•Ga≡N3 defect near the HfO2/GaN(0001) interface, 0.7 Å into the GaN from interface 1, the Ga face, (0001), of GaN against HfO2, total charge 0, reaction: Ga• + H2O → Ga-OH + H; RPBE (remark: one path at one site in one model; the end was held apart, and is no minimum; the released atom ends up bonded, not free; not checked against measurements); formation energy of the final state from the neutral dangling bond and gas-phase H2O: 1.16 eV
threefold-coordinated Si atom (O_3≡Si•) near the interface of SiO2 on Si(001) (model 4), 3.3 Å into the amorphous SiO2 from interface 1, total charge 0, reaction: Si• + H2O → Si-OH + H; r²SCAN (remark: one path at one site in one model; the bonds that change differ from those named; only one step of a longer route, starting from an intermediate; not checked against measurements); formation energy of the final state from the neutral dangling bond and gas-phase H2O: -0.65 eV